Simulation summary

With r²SCAN, we obtain for a dilute Mg solute in Cu3Sn (space group P63/mmc) a heat of solution of Mg on Cu's site of 0.01 eV, a heat of solution of Mg on Cu's site at saturation of 0.71 eV, a change of volume by one atom of Mg on Cu's site of 7.2 Å³ and a binding energy of Mg on Cu's site with a vacancy of 0.34 eV.